formula & space group & case & functional & net magnetic moment [μB/atom] \\
\hline
HfVS2Se2 & C2/m & sheet, 1 layer & r²SCAN+SOC & 0.18 \\